Computed values

When the tetragonal RuMoNb6(100) surface (I4/mmm, No. 139) (9.1 Å film) is calculated with DFT (r2SCAN), the surface energy is 2.53 J/m2.
We ran WC on Zn8SeTe7 (Pmm2) (remark: doubtful: it includes the strain energy of another functional's geometry) and found that its energy of formation is -0.43 eV/atom.
When NiAs-type ZrTe is calculated with r2SCAN+SOC, the density of states within about 0.4 eV of the Fermi level is 0.433 states/eV per atom.
We ran DFT (PBEsol) on a neutral O vacancy (4-fold site) in BaCoSe2O8 (R-3) (36-atom cell, from the pure elements) and found that its defect formation energy is 1.30 eV.
When Cl substituting for N in CuBC4N4 (P-43m) (1 in 16) is calculated with DFT (PBEsol), the calculated widest gap near the Fermi level is 1.086 eV and the calculated gap between filled and empty levels is 1.086 eV.
We ran DFT (r2SCAN) on a Lu dopant on a Pt site in tetragonal PtS (P42/mmc, No. 131) (1 in 16) and found that its calculated widest gap near the Fermi level is 0.750 eV and its calculated gap between filled and empty levels is 0.000 eV. As measured, PtS (tetragonal, B17, P42/mmc) has a band gap of 0.64 eV (polycrystal, thermal gap, p-type).
When tetragonal Al5PSb4 (I-4, No. 82) is calculated with CAM-B3LYP, the calculated widest gap near the Fermi level is 4.500 eV and the calculated gap between filled and empty levels is 4.500 eV.
When the rhombohedral SnSrS3(11-20) surface (R-3, No. 148) (10.2 Å film) is calculated with hybrid DFT (HSE06), the surface energy is 0.33 J/m2.
We ran DFT (PBEsol) on W4Ru3Ir (Fmm2) and found that its density of states within about 0.4 eV of the Fermi level is 0.969 states/eV per atom and its energy of mixing from WIr and WRu in the Pmma structure is -3.524 meV/atom.
When neutral antisite As on the Ge sublattice in monoclinic AgGeAsO5 (C2/c, No. 15) (32-atom cell, from the pure elements) is calculated with DFT (r2SCAN), the defect formation energy is 2.93 eV.
When the tetragonal PtIr5(110) surface (P4/mmm, No. 123) (3.8 Å film) is calculated with DFT (PBEsol), the calculated band gap is 0.00 eV.
When the rhombohedral Bi6In12Ag(10-11) surface (R-3, No. 148) (16.2 Å film) is calculated with DFT (PBEsol) (remark: doubtful: the cells may differ in a second way, such as a distortion that only some of them made, so their differences needn't come from the stated change), the surface energy is 0.36 J/m2.
When the orthorhombic Ga2PtCa(001) surface (Cmcm, No. 63) (10.4 Å film) is calculated with DFT (r2SCAN), the surface energy is 1.14 J/m2.
When a Sb dopant on a Pt site in L12 Pt3Mn (1 in 24) is calculated with DFT (PBEsol), the density of states within about 0.4 eV of the Fermi level is 0.652 states/eV per atom, the spin polarisation near the Fermi level is 38.04 % and the largest spin moment on one atom is 3.826 μB.
We ran hybrid DFT (HSE06) on α-RbN3 (I4/mcm) and found that its calculated band gap is 5.52 eV.
When triclinic Sn3Co2Y3 (P-1, No. 2) is calculated with DFT (PBEsol), the density of states within about 0.4 eV of the Fermi level is 0.680 states/eV per atom.
We ran DFT (PBEsol) on a Ti dopant on a Zr site (16-fold site) in monoclinic Al2CuZr (C2/m, No. 12) (1 in 9) and found that its density of states within about 0.4 eV of the Fermi level is 0.337 states/eV per atom.
When monoclinic Au2AgPd4 (C2/c, No. 15) is calculated with PET-OMAD-S (machine-learned potential), the energy of formation is -0.06 eV/atom.
When the (100) surface of V8Mo (I4/mmm) (13.4 Å film) is calculated with r2SCAN+SOC (remark: doubtful: it includes the strain energy of another functional's geometry), the surface energy is 2.71 J/m2.
When rhombohedral Te4O9 (R-3, No. 148) is calculated with CAM-B3LYP, the calculated widest gap near the Fermi level is 6.472 eV and the calculated gap between filled and empty levels is 6.472 eV.
We ran hybrid DFT (HSE06) on the tetragonal AlRu4Nb3(110) surface (P4/mmm, No. 123) (6.5 Å film) and found that its calculated band gap is 0.00 eV.
We ran DFT (PBEsol) on tetragonal PbHgMgSiP4 (I-4, No. 82) (remark: doubtful) and found that its mean electronic relative permittivity is 14.48 and its long-wavelength refractive index (mean over directions) is 3.805.
When Al substituting for Pt (next to 3 Pt and 3 Te) in Pt2Te3 (C2/m) (1 in 12) is calculated with DFT (r2SCAN), the lattice constant a is 6.990 Å, the lattice constant b is 4.035 Å, the lattice constant c is 17.87 Å, the mean distance from the doped site to its 6 nearest neighbours is 2.702 Å and the change in volume per atom is 0.526 %.
When a Bi dopant on a Se site (site 1 of 3) in orthorhombic MnAg2SbSe4 (Pmn21, No. 31) (6.25% Bi) is calculated with PBEsol+DMFT, the largest lasting moment of a d shell in the paramagnet is 4.292 μB and the largest instantaneous moment of a d shell is 4.356 μB.
When a Sc dopant on a Hf site in half-Heusler RhHfAs (F-43m, No. 216) (1 in 8) is calculated with hybrid DFT (HSE06), the calculated widest gap near the Fermi level is 0.950 eV and the calculated gap between filled and empty levels is 0.000 eV.
When triclinic Co3CrTe4Br4 (P1, No. 1) is calculated with rVV10 (remark: doubtful: the gap is so narrow that the bands may be inverted), the mean electron mass is 0.64 m_e.
When rhombohedral W4Ti4C5 (R3m, No. 160) is calculated with hybrid DFT (HSE06), the density of states within about 0.4 eV of the Fermi level is 0.328 states/eV per atom.
We ran DFT (r2SCAN) on the (11-20) surface of BaVF6 (R-3m) (3.7 Å film) and found that its largest spin moment on one atom is 0.836 μB.
We ran hybrid DFT (HSE06) on the monoclinic SrTeO4(010) surface (P2/c, No. 13) (6.0 Å film) and found that its mean distance to the nearest neighbour is 1.974 Å, its distance between the film's outermost nuclei is 4.236 Å and its shortest distance between two atoms is 1.822 Å.
We ran DFT (PBEsol) on the (001) surface of VGe (P213) (4.8 Å film) and found that its density of states within about 0.2 eV of the Fermi level is 0.767 states/eV per atom.
We ran hybrid DFT (HSE06) on TiWCu (P4/nmm) and found that its density of states within about 0.4 eV of the Fermi level is 0.408 states/eV per atom.
We ran hybrid DFT (HSE06) on the orthorhombic ZnHgTe2(100) surface (Pna21, No. 33) (7.7 Å film) and found that its mean distance to the nearest neighbour is 2.643 Å, its distance between the film's outermost nuclei is 5.758 Å and its shortest distance between two atoms is 2.551 Å.